Simulation summary

* cyclo[CH(CH₂CH₃)CH₂CH₂CH₂CH₂] on Si-terminated IrSi(011) (axes b < a < c): optB88-vdW//rev-vdW-DF2 (remark: the same calculation in rev-vdW-DF2 missed its lab check on binding energies) G_ads (harmonic), 10 Pa, 200 °C 0.45 eV, G_ads (harmonic), 10 Pa, 300 °C 0.70 eV, G_ads (harmonic), 10 Pa, 400 °C 0.96 eV
* MoO₂Cl surface species on tetragonal MoSi₂(110) with Mo and Si in the outermost layer: optB88-vdW//rev-vdW-DF2 (remark: the same calculation in rev-vdW-DF2 missed its lab check on binding energies) G_ads (harmonic), 10 Pa, 200 °C -2.98 eV, G_ads (harmonic), 10 Pa, 300 °C -2.68 eV, G_ads (harmonic), 10 Pa, 400 °C -2.39 eV
* CH₃C(CH₃)O on Ir(111): optB88-vdW//rev-vdW-DF2 (remark: the same calculation in rev-vdW-DF2 missed its lab check on binding energies) G_ads (harmonic), 10 Pa, 200 °C 0.63 eV, G_ads (harmonic), 10 Pa, 300 °C 0.92 eV, G_ads (harmonic), 10 Pa, 400 °C 1.21 eV
* CH₃CHCH₂ on Ru(101̄5): RPBE//rev-vdW-DF2 (remark: the same calculation in rev-vdW-DF2 missed its lab check on binding energies) G_ads (harmonic), 10 Pa, 200 °C 0.30 eV, G_ads (harmonic), 10 Pa, 300 °C 0.55 eV, G_ads (harmonic), 10 Pa, 400 °C 0.80 eV
* cyclo-CH(CH₃)CH₂CH₂CH₂CH₂ adsorption structure on HfN(100) with Hf/N surface termination: r2SCAN+rVV10//rev-vdW-DF2 (remark: the same calculation in rev-vdW-DF2 missed its lab check on binding energies; the program warned about an electronic state) G_ads (harmonic), 10 Pa, 200 °C 0.49 eV, G_ads (harmonic), 10 Pa, 300 °C 0.74 eV, G_ads (harmonic), 10 Pa, 400 °C 0.98 eV
* CH₃NH₂ on W(110): RPBE//rev-vdW-DF2 (remark: the same calculation in rev-vdW-DF2 missed its lab check on binding energies) G_ads (harmonic), 10 Pa, 200 °C 0.49 eV, G_ads (harmonic), 10 Pa, 300 °C 0.74 eV, G_ads (harmonic), 10 Pa, 400 °C 0.98 eV
* SiFI₃ adsorbate on Ru/Si-terminated RuSi(110) in the CsCl structure: optB88-vdW//rev-vdW-DF2 (remark: the same calculation in rev-vdW-DF2 missed its lab check on binding energies; some starts fell apart, so it may be short-lived) G_ads (harmonic), 10 Pa, 200 °C 0.22 eV, G_ads (harmonic), 10 Pa, 300 °C 0.48 eV, G_ads (harmonic), 10 Pa, 400 °C 0.75 eV
* HN(CH₃)₂* on γ-TiAl(110) with Al termination: r2SCAN+rVV10//rev-vdW-DF2 (remark: the same calculation in rev-vdW-DF2 missed its lab check on binding energies; the slab's lower magnetic state isn't used) G_ads (harmonic), 10 Pa, 200 °C 0.04 eV, G_ads (harmonic), 10 Pa, 300 °C 0.29 eV, G_ads (harmonic), 10 Pa, 400 °C 0.54 eV